Crystal & Symmetry & System & Functional & Remark & Formation enthalpy [eV/atom] & experimental value \\
\hline
Pd$_{2}$LiBi & Fm$\bar{3}$m & - & SevenNet-l3i5 (machine-learned potential) & - & -0.44 & - \\
Ag2PAs2Br & Pmn21 & - & PET-OMat-S (machine-learned potential) & - & 0.05 & - \\
GaAl$_{3}$PAs$_{3}$ & Pm & - & DFT (PBEsol) & - & -0.42 & - \\
AlBN$_{2}$ & Pmc2$_{1}$ & - & SCAN & doubtful: it includes the strain energy of another functional's geometry & -1.29 & - \\
WSeTe & P$\bar{3}$m1 & - & rev-vdW-DF2 & - & -0.27 & - \\
Hf$_{4}$TiC$_{5}$ & R$\bar{3}$m & - & DFT (LDA) & doubtful: it includes the strain energy of another functional's geometry & -0.97 & - \\
ThRh2 & P63/mmc & - & MACE-MPA-0 (machine-learned potential) & - & -0.81 & - \\
AuH4CoO4 & P-1 & sheet, 1 layer & r2SCAN+rVV10 & doubtful: the cells may differ in a second way, such as a distortion that only some of them made, so their differences needn't come from the stated change & -0.86 & - \\
Sc$_{2}$Pt$_{3}$Si$_{2}$ & Pbam & - & vdW-DF-cx & doubtful: it includes the strain energy of another functional's geometry & -1.20 & - \\
ZnSiPAs & R3m & - & DFT (PBE) & - & 0.03 & - \\
ZnSnAsSb & R3m & - & DFT (r2SCAN) & - & -0.15 & - \\
GeSiN$_{2}$O & Cm & - & SevenNet-l3i5+D3(BJ) (machine-learned potential) & - & -1.13 & - \\
WPdGe & P-62m & - & DFT (PBEsol) & - & 0.05 & - \\
Sn$_{2}$GeSi & C2/m & - & DFT (PBE) & - & 0.10 & - \\
Li$_{2}$GeTeO$_{6}$ & R3 & - & rSCAN & doubtful: it includes the strain energy of another functional's geometry & -1.78 & - \\
Bi$_{2}$OS$_{2}$ & - & 2D slab & SCAN & doubtful: it includes the strain energy of another functional's geometry & -0.52 & - \\
Tl$_{3}$Al$_{2}$GaSe$_{5}$Te & Cm & - & r2SCAN+D4 & - & -0.53 & - \\
LiS & P63/mmc & - & DFT (PBEsol) & - & -0.97 & - \\
Mg$_{3}$CdH$_{6}$F$_{2}$ & Amm2 & - & PBE+D3(BJ) & doubtful: it includes the strain energy of another functional's geometry & -0.77 & - \\
Al2InB3N6 & P31m & - & DFT (LDA) & - & -0.93 & - \\
Bi$_{3}$SbSeTe$_{5}$ & Cm & - & PET-OMAD-S (machine-learned potential) & - & -0.22 & - \\
SnGeSi$_{18}$ & Cm & - & BLYP & doubtful: it includes the strain energy of another functional's geometry & 0.08 & - \\
InAlSb$_{2}$ & R3m & - & PET-OMAD-S (machine-learned potential) & - & -0.08 & - \\
YAlO$_{3}$ & R32 & - & DFT (PBE) & doubtful: it includes the strain energy of another functional's geometry & -3.08 & YAlO3 (perovskite, Pnma): formation enthalpy = -1813.4 kJ/mol (298 K) \\
PtPdNi$_{2}$Si$_{2}$Ge$_{2}$ & Pm & - & DFT (LDA) & doubtful: it includes the strain energy of another functional's geometry & -0.51 & - \\
Cd2SbPS6 & Cm & - & PBE+D3 & - & -0.37 & - \\
NbAs & I41md & - & DFT (PBE) & doubtful: it includes the strain energy of another functional's geometry & -0.67 & - \\
Ag$_{2}$NiSn & Pmn2$_{1}$ & - & DFT (r2SCAN) & - & 0.10 & - \\
ZrW$_{3}$Te$_{8}$ & Pm & - & DFT (PBEsol) & doubtful: it includes the strain energy of another functional's geometry & -0.20 & - \\
RuOs & C2/m & - & PET-MAD-S 1.6 (machine-learned potential) & - & 0.00 & - \\
NbMnGe & P-62m & - & DFT (r2SCAN) & doubtful: it includes the strain energy of another functional's geometry & -0.31 & - \\
Ca$_{2}$CrReO$_{6}$ & Fm$\bar{3}$m & - & PW91 & doubtful: it includes the strain energy of another functional's geometry & -2.39 & - \\